Computed values

Crystal; Case; Functional; Remark; Result
reaction Rh(acac)(cod)* → Rh(CH3C(O)CHC(CH2)O)(cod)* + H* on Rh(111) precovered with 15.9 Zn per nm²; 1.57 nm² cell, acac: acetylacetonate, cod: 1,5-cyclooctadiene; harmonic transition-state theory on RPBE//rev-vdW-DF2; may be too fast, as any rise to the separated fragments isn't counted; log10 of the reaction probability per incident gas molecule at 300 °C -30.8
HCOOH* → COOH* + H* on Mo(110) precovered with 5.3 I/nm²; 1.12 nm² cell; harmonic transition-state theory on rev-vdW-DF2; "this method missed its lab check on clean surfaces' barriers; the barrier may be too high, as the path starts above the reactants' lowest state; the layer rearranges into a higher form than its reference, and a lower one may exist; any barrier to entering the layer is left out"; log10 γ (reaction probability per gas-phase collision with the surface, no blocking by the layer, 300 °C) -0.2
decomposition of surface-bound CH3CH2I to surface-bound CH2CH2I and H on Ru(0001) with 4.9 coadsorbed C2H5 per nm²; 1.02 nm² cell; harmonic transition-state theory on r²SCAN+rVV10//rev-vdW-DF2; "the same calculation in rev-vdW-DF2 missed its lab check on clean surfaces' barriers; the layer has a lower arrangement that the search missed; the barrier may be too high, as the path starts above the reactants' lowest state; the search may have missed a lower arrangement of the layer; any barrier to entering the layer is left out"; log10 γ (reaction probability per gas-phase collision with the surface, no blocking by the layer, 300 °C) -4.4